First-principles data

compound & space group & method & remark & net magnetization [μ_B/atom] \\
\hline
Na2MgTiS4 & P2, monoclinic & r²SCAN & - & 0.00 \\
Li2CaC6P & P3m1, trigonal & GGA-PBE & - & 0.00 \\
Li3AuS2 & Ibam, orthorhombic & r²SCAN & - & 0.00 \\
Co2AsS3 & P21 & GGA-PBEsol & the magnetic order is undecided & 0.06 \\
ordered Sr0.5Ca0.5Hg2 & P6/mmm, hexagonal & r²SCAN & - & 0.00 \\
MoNi5Al6 & P4/mmm, tetragonal & r²SCAN & - & 0.00 \\
TiO(SO4) & P4/n, tetragonal & r2SCAN+rVV10 & - & 0.00 \\
CoIrBeB2 & P4/nmm, tetragonal & r²SCAN & the magnetic order is undecided & 0.06 \\
RbMo3O9 & P6/mmm, hexagonal & r2SCAN+rVV10 & - & 0.00 \\
YAsS & C2/m & r²SCAN & - & 0.00 \\
NaCoP2S6 & P312, trigonal & r2SCAN+rVV10 & - & 0.00 \\
SrHg2IF & P4/nmm, tetragonal & r2SCAN+rVV10 & - & 0.00 \\
SrCa2C3S & P21 & r²SCAN & - & 0.00 \\
SrPtN & I4/mmm, tetragonal & r²SCAN & - & 0.00 \\
LaBiTe & P4/nmm, tetragonal & r2SCAN+rVV10 & - & 0.00 \\
Na3Sm2(BO3)3 & Ima2, orthorhombic & GGA-PBEsol & 4f moments left out & 0.00 \\
NaI & R-3m, rhombohedral & r2SCAN+rVV10 & - & 0.00 \\
RbCdHfF7 & Cmcm & r²SCAN & - & 0.00 \\
Ba3(CN2)Cl4 & R-3m & r2SCAN+rVV10 & - & 0.00 \\
CaGeN2 & I-42d & r²SCAN & - & 0.00 \\
Li7F & R-3m, rhombohedral & r2SCAN+rVV10 & - & 0.00 \\
Cs3Hg2Cl7 & I4/mmm, tetragonal & r2SCAN+rVV10 & - & 0.00 \\
Na2ThP2 & P-3m1, trigonal & r²SCAN & - & 0.00 \\
LiFe2NbO6 & R-3 & r2SCAN+U & - & 0.00 \\
SiOS & Cmc2_1, orthorhombic & r2SCAN+rVV10 & - & 0.00 \\
TiNF & Imma, orthorhombic & r2SCAN+rVV10 & - & 0.00 \\
K2Li3TlO4 & P-1, triclinic & r²SCAN & - & 0.00 \\
LiWIr2 & R3m, rhombohedral & r²SCAN & - & 0.00 \\
RbPd2Bi2 & I4/mmm, tetragonal & r2SCAN+rVV10 & - & 0.00 \\
NiAs-type NiBi & P6_3/mmc, hexagonal & r2SCAN+rVV10 & - & 0.00 \\
K2PdPt & P-4m2, tetragonal & optB86b-vdW & - & 0.00 \\
cubic perovskite CsCaCl3 & - & r²SCAN & - & 0.00 \\